crystal; theory; remark; log10 of the backward rate constant in s⁻¹ (300 °C, per site at unit coverages)
step MoOCl4* + SiI3* → MoOCl3* + SiClI3* on the Si-terminated (10-11) facet of hexagonal MoSi2; harmonic transition-state theory on RPBE//rev-vdW-DF2; "the surface itself rearranges; the path may rise further; only an estimate, as no saddle converged; further bonds break past the saddle"; -2.0